interstitial B at the coincidence interface of NiAl(110) with N-terminated wurtzite AlN(000-1), most stable site, one solute atom per 0.93 nm², matched at 8:11 surface cells, rotated by 12.4°, AlN strained by 3.7% and -2.7% | r²SCAN (remark: an idealized interface, with no sites tried inside the AlN) | distance between the boron solute and its closest nickel neighbor: 1.97 Å | distance between the boron solute and its closest aluminum neighbor: 2.37 Å | Bader charge of solute B: -0.47 e | site volume of the B solute from Voronoi tessellation: 9.3 Å^3